CaLi2O2 (space group Pnma, orthorhombic)
functional: DFT (r2SCAN)
r2SCAN high-frequency relative permittivity: 3.31

Au3O4Zn (space group R-3m, rhombohedral)
functional: DFT (r2SCAN)
r2SCAN high-frequency relative permittivity: 5.19